First-principles data

compound & system & functional & remark & log10 k_b (s⁻¹ per site, unit coverages) at 300 °C \\
\hline
CH₃CH₂I* → CH₃CHI* + H* on Rh(111) precovered with 9.9 CO/nm² & 1.01 nm² cell & harmonic transition-state theory on r²SCAN+rVV10//rev-vdW-DF2 & the same calculation in rev-vdW-DF2 missed its lab check on clean surfaces' barriers; the layer rearranges into a higher form than its reference, and a lower one may exist; an adsorbed state may be short-lived; the slab's lower magnetic state isn't used & 8.4 \\